Within r2SCAN+D3(BJ)-ATM, the point defect v_V^0 (15-fold site) in C1 V3 (Pmmn) (32-atom host supercell, C-rich regime) (remark: doubtful: it includes the strain energy of another functional's geometry) is found to have a defect formation energy of 3.29 eV.

Within DFT (r2SCAN), the (001) surface of Cr3C (Pnma) (11.2 Å film) is found to have a mean nearest-neighbor separation of 2.000 angstrom, a slab thickness between the outermost nuclei of 9.686 angstrom and a shortest interatomic distance d_min of 1.916 angstrom.